{"formula": "Ga3GeIr4Sr2", "sg": "P-4m2", "xc": "DFT (r2SCAN)", "imaginary part of the dielectric constant due to interband transitions at 3 eV": 10, "imaginary part of the dielectric constant due to interband transitions at 5 eV": 5.0}
{"formula": "Mg2ZrN2", "sg": "P-3m1", "xc": "r2SCAN+rVV10", "imaginary part of the dielectric constant due to interband transitions at 0.5 eV": 22, "imaginary part of the dielectric constant due to interband transitions at 0.75 eV": 14, "imaginary part of the dielectric constant due to interband transitions at 1 eV": 13, "imaginary part of the dielectric constant due to interband transitions at 1.25 eV": 11, "imaginary part of the dielectric constant due to interband transitions at 1.5 eV": 7.8, "imaginary part of the dielectric constant due to interband transitions at 2 eV": 4.1}
{"formula": "ordered Sr0.5Ca0.5Mg", "sg": "P4/mmm", "xc": "DFT (r2SCAN)", "imaginary part of the dielectric constant due to interband transitions at 0.5 eV": 30, "imaginary part of the dielectric constant due to interband transitions at 0.75 eV": 10, "imaginary part of the dielectric constant due to interband transitions at 1 eV": 13, "imaginary part of the dielectric constant due to interband transitions at 1.25 eV": 9.9, "imaginary part of the dielectric constant due to interband transitions at 1.5 eV": 7.9, "imaginary part of the dielectric constant due to interband transitions at 2 eV": 9.6}
{"formula": "CrGaMnTa", "sg": "F-43m", "xc": "DFT (r2SCAN)", "imaginary part of the dielectric constant due to interband transitions at 3 eV": 26, "imaginary part of the dielectric constant due to interband transitions at 5 eV": 10}
{"formula": "InMg2Zn", "sg": "I4/mmm", "xc": "DFT (r2SCAN)", "imaginary part of the dielectric constant due to interband transitions at 0.5 eV": 49, "imaginary part of the dielectric constant due to interband transitions at 0.75 eV": 16, "imaginary part of the dielectric constant due to interband transitions at 1 eV": 11, "imaginary part of the dielectric constant due to interband transitions at 1.25 eV": 15, "imaginary part of the dielectric constant due to interband transitions at 1.5 eV": 25, "imaginary part of the dielectric constant due to interband transitions at 2 eV": 28}
{"formula": "CuSn2", "sg": "I4/mcm", "xc": "DFT (r2SCAN)", "imaginary part of the dielectric constant due to interband transitions at 0.5 eV": 167, "imaginary part of the dielectric constant due to interband transitions at 0.75 eV": 106, "imaginary part of the dielectric constant due to interband transitions at 1 eV": 62, "imaginary part of the dielectric constant due to interband transitions at 1.25 eV": 56, "imaginary part of the dielectric constant due to interband transitions at 1.5 eV": 49, "imaginary part of the dielectric constant due to interband transitions at 2 eV": 30}
{"formula": "CaMgSn6", "sg": "P4/mmm", "xc": "DFT (r2SCAN)", "imaginary part of the dielectric constant due to interband transitions at 3 eV": 8.7, "imaginary part of the dielectric constant due to interband transitions at 5 eV": 3.2}
{"formula": "La5Sn2P2", "sg": "Cmce", "xc": "r2SCAN+rVV10", "imaginary part of the dielectric constant due to interband transitions at 0.5 eV": 48, "imaginary part of the dielectric constant due to interband transitions at 0.75 eV": 28, "imaginary part of the dielectric constant due to interband transitions at 1 eV": 17, "imaginary part of the dielectric constant due to interband transitions at 1.25 eV": 13, "imaginary part of the dielectric constant due to interband transitions at 1.5 eV": 12, "imaginary part of the dielectric constant due to interband transitions at 2 eV": 12}
{"formula": "Ag4Ge2Sc3Si2", "sg": "Immm", "xc": "DFT (r2SCAN)", "imaginary part of the dielectric constant due to interband transitions at 0.5 eV": 31, "imaginary part of the dielectric constant due to interband transitions at 0.75 eV": 20, "imaginary part of the dielectric constant due to interband transitions at 1 eV": 18, "imaginary part of the dielectric constant due to interband transitions at 1.25 eV": 18, "imaginary part of the dielectric constant due to interband transitions at 1.5 eV": 17, "imaginary part of the dielectric constant due to interband transitions at 2 eV": 23}
{"formula": "Al2BaCa2Ga2", "sg": "R-3m", "xc": "DFT (r2SCAN)", "imaginary part of the dielectric constant due to interband transitions at 3 eV": 12, "imaginary part of the dielectric constant due to interband transitions at 5 eV": 5.4}
{"formula": "Ni2SnZn", "sg": "Fm-3m", "xc": "DFT (r2SCAN)", "imaginary part of the dielectric constant due to interband transitions at 3 eV": 7.0, "imaginary part of the dielectric constant due to interband transitions at 5 eV": 6.2}
{"formula": "Y2PdPt", "sg": "Pmc21", "xc": "DFT (r2SCAN)", "imaginary part of the dielectric constant due to interband transitions at 0.5 eV": 43, "imaginary part of the dielectric constant due to interband transitions at 0.75 eV": 46, "imaginary part of the dielectric constant due to interband transitions at 1 eV": 38, "imaginary part of the dielectric constant due to interband transitions at 1.25 eV": 25, "imaginary part of the dielectric constant due to interband transitions at 1.5 eV": 17, "imaginary part of the dielectric constant due to interband transitions at 2 eV": 14}